First-principles data

At the r2SCAN level, an O atom (bonded to 2 Ga and 1 Zn; 3.64 Å from the defect) at interstitial H (charge +1; as a hydroxyl; nearest metals Zn at 2.4 Å, Ga at 2.4 Å, In at 2.7 Å, Zn at 3.1 Å and In at 3.1 Å) in amorphous In-Ga-Zn-O (In:Ga:Zn = 1:3:2) (remark: not checked against measurements; a learned potential made the glass; without the cell's charged background, about 0.2 eV higher per unit of positive charge; with the core hole its sign may differ) shows an initial-state chemical shift of the O 1s binding energy from its mean in the defect-free film of -0.01 eV and an initial-state O 1s core-level binding energy shift relative to the same atom in the defect-free structure of 0.07 eV. According to transition-state theory on rev-vdW-DF2//r2SCAN+rVV10, the reaction [C5HF6O2]* + MoO2Cl2 → Cl* + [C5HF6O2]MoO2Cl at a full inhibitor layer of hexafluoroacetylacetone (enol) (bound by Hhfac + OH* → C5HO2F6* + H2O; 2.7 per nm²), less one molecule per cell, on non-crystalline Al₂O₃ with 7.2 surface OH groups per square nanometer (1.11 nm² supercell, gas pressure 10 Pa) (remark: not checked against measurements; from a constrained structure, not a true saddle; one patch of a glass that a learned potential made; the constraint may raise the top; the products lie above the transition state; the slab has a lower form; with estimated vibrations) has a common logarithm of the forward reaction rate coefficient (per second, from the adsorbed state) at 400 °C of 2.6. According to r2SCAN+rVV10, carbon on the selenium site (CSe) in hexagonal cadmium selenide has a net atomic charge of C from Bader analysis, defect charge state +3 of -0.68 e, a net atomic charge of C from Bader analysis, defect charge state 0 of -0.91 e, a net atomic charge of C from Bader analysis, defect charge state -1 of -1.07 e and a net atomic charge of C from Bader analysis, defect charge state -2 of -1.20 e. At the RPBE-D3//r2SCAN+rVV10 level, AlCl₃/α-quartz SiO₂(0001) (9.7 F nm⁻²) (molecular adsorbate, areal density 0.70 nm⁻²) (remark: not checked against measurements) shows an adsorption energy referenced to half a gas-phase Al₂Cl₆ molecule of 0.13 eV. At the PBEsol level, wz-Al₀.₇₅Sc₀.₂₅N:Ca,Zr with 8.33% Ca and 8.33% Zr as percentages of all cation sites (relaxed lattice parameters and positions (zero stress), one Al₂₈Sc₁₂Zr₄Ca₄N₄₈ SQS, no configurational averaging) (remark: not checked against measurements) shows a cell parameter a of 3.344 Å and a c-axis lattice parameter of 4.991 Å. According to r2SCAN, an O vacancy with added H near the interface of amorphous HfO2 on amorphous In3GaZn2O8 (0.8 Å into the amorphous HfO2 from interface 1) (remark: one site in one model; shallow levels aren't counted; the passivant doesn't stay bonded at the defect; the defect moves or rebonds away from this site) has a stable charge q between the valence and conduction band edges of a-In₃GaZn₂O₈ of 3 e. According to HISS, interstitial hydrogen near the interface between amorphous Al₂O₃ and the underlying amorphous In₃GaZn₂O₈ (within amorphous Al₂O₃, 0.2 Å off interface 2, attached to 1 O in charge state q = +1, to 1 Ga in charge state q = -1, electron chemical potential at the VBM of a-In₃GaZn₂O₈, H₂ molecules as reference) (remark: one site in one model; not checked against measurements) has a formation energy (q = +1) of -3.62 eV and a formation energy (q = -1) of 4.19 eV. According to r2SCAN+rVV10, a single W adatom on one-layer MoS₂ (remark: the adatom is metastable, as it's lower once it enters or rearranges the surface) has a shortest interatomic distance to S at the equilibrium adsorption site (lowest in energy) of 2.21 Å, a vertical adatom height in the most favourable adsorption site, referenced to the clean surface's outermost atom of 1.15 Å, a Bader charge at the lowest-energy site of 0.98 e and an abs(ms) of the adatom from Hirshfeld partitioning, lowest-energy adsorption site of 2.41 Bohr magnetons. At the PBE0-D3(BJ) level, gaseous SeH(OtBu) shows a dipole moment of 1.58 D, an energy of the highest occupied molecular orbital of -6.59 eV, a calculated H-L gap of 5.62 eV, a ZPE correction to the electronic energy of 350.0 kJ mol⁻¹, an entropy at 298 K and standard pressure of 377 J/(mol K) and a harmonic IR peak position of the most intense band of 1209 1/cm. According to rev-vdW-DF2 on r2SCAN+rVV10 geometries, one Br atom on free-standing graphene with a six-atom hole (one ring) whose 6 rim atoms are replaced by N (remark: r2SCAN+rVV10 missed the one such barrier measured; may not be converged; the atom probably desorbs more easily than it passes; partly strain, at r2SCAN+rVV10's lattice constant) has an Ea for sheet penetration from the landing site of 0.53 eV. According to ωB97M-V//ωB97X-D3(BJ), the gas-phase dissociative ionization e⁻ + GeMe(NH2)2 → GeMe(NH2)⁺ + NH2 + 2 e⁻ (remark: not checked against measurements) has a thermodynamic threshold energy at 0 K of 9.99 eV. At the transition-state theory on r2SCAN+rVV10 level, the reaction PhPO3H2 → C6H6O3P* + H* (by O-H scission; PhPO3H2 = phenylphosphonic acid) on non-crystalline HfO₂ with 6.7 surface OH groups per square nanometer (1.19 nm² supercell, gas pressure 10 Pa) (remark: this method missed its lab check on sticking probabilities; no saddle was found; one patch of a glass that a learned potential made) shows a log10 of the forward rate per site in s⁻¹ at 250 °C, ignoring the reverse reaction of 4.3.